Computed values

r2SCAN meta-GGA gives BaMoFeP2 (I-4m2, no. 119) an optical dielectric constant (real part, 633 nm) of 5.3 and an imaginary part of the relative permittivity at 633 nm of 12.
r2SCAN meta-GGA gives La4CoPt (C2/c, no. 15) an optical dielectric constant (real part, 633 nm) of 0.63 and an imaginary part of the relative permittivity at 633 nm of 18.
r2SCAN meta-GGA predicts that Ti5Nb5Si6 (Amm2, no. 38) has an optical dielectric constant (real part, 633 nm) of 3.8 and an imaginary part of the relative permittivity at 633 nm of 27.
r2SCAN meta-GGA gives MgPd2Au6 (P42/mnm) an optical dielectric constant (real part, 633 nm) of -7.8 and an imaginary part of the relative permittivity at 633 nm of 12.
r2SCAN meta-GGA gives CoNi2 (Immm, no. 71) an optical dielectric constant (real part, 633 nm) of -11 and an imaginary part of the relative permittivity at 633 nm of 24.
r2SCAN meta-GGA predicts that V5Ir (Cmmm, no. 65) has an optical dielectric constant (real part, 633 nm) of -5.3 and an imaginary part of the relative permittivity at 633 nm of 32.
r2SCAN meta-GGA predicts that HgInF (P4/nmm, no. 129) has an optical dielectric constant (real part, 633 nm) of 14 and an imaginary part of the relative permittivity at 633 nm of 16.
r2SCAN meta-GGA gives Ca2Au4Al3 (Cmce, no. 64) an optical dielectric constant (real part, 633 nm) of -15 and an imaginary part of the relative permittivity at 633 nm of 17.
r2SCAN meta-GGA gives Mg7In2Ga2 (C2/m, no. 12) an optical dielectric constant (real part, 633 nm) of -30 and an imaginary part of the relative permittivity at 633 nm of 23.
r2SCAN meta-GGA predicts that Ca5Cu3 (P4/mmm, no. 123) has an optical dielectric constant (real part, 633 nm) of -10 and an imaginary part of the relative permittivity at 633 nm of 6.0.
r2SCAN meta-GGA predicts that LaAuZn2 (Amm2, no. 38) has an optical dielectric constant (real part, 633 nm) of -8.0 and an imaginary part of the relative permittivity at 633 nm of 22.
r2SCAN meta-GGA predicts that Y2Pd3PtIn2 (P3m1, no. 156) has an optical dielectric constant (real part, 633 nm) of -4.3 and an imaginary part of the relative permittivity at 633 nm of 7.9.